Calculated properties

Q: What does r²SCAN give for Eu4B4O11F2 (C2/c)?
A: The bulk modulus K is 141 GPa.

Task: estimate the r²SCAN result for triclinic Ca₂AgTeO₆ (P1, #1).
Answer: bulk modulus K 102 GPa

Task: estimate the r²SCAN+U+rVV10 result for triclinic C₇H₉CoNO₇ (P-1, #2).
Answer: bulk modulus K 40 GPa

Q: What does r²SCAN+rVV10 give for rhombohedral LaYSb₂ (R-3m, #166)?
A: The bulk modulus K is 61 GPa.

Q: What does r²SCAN give for hexagonal ScSe (P6₃/mmc, #194)?
A: The bulk modulus K is 83 GPa.

Task: estimate the r²SCAN result for orthorhombic Ca₅LaPd₆ (Cmmm, #65).
Answer: bulk modulus K 61 GPa

Task: estimate the r²SCAN result for orthorhombic LiSiB₆ (Cmce, #64).
Answer: bulk modulus K 169 GPa

Q: What does r²SCAN give for tetragonal TiNb₂As (I-4, #82)?
A: The bulk modulus K is 175 GPa.

Q: What does r²SCAN give for monoclinic YInGa₂S₆ (C2/c, #15)?
A: The bulk modulus K is 68 GPa.

Task: estimate the r²SCAN result for TiCuSiP (P4/nmm).
Answer: bulk modulus K 144 GPa

Task: estimate the r²SCAN result for tetragonal Ca₂Pd₄InAs₃ (P-4m2, #115).
Answer: bulk modulus K 96 GPa

Task: estimate the r²SCAN+U result for BiMn2O2(AsO4) (Pnma).
Answer: bulk modulus K 90 GPa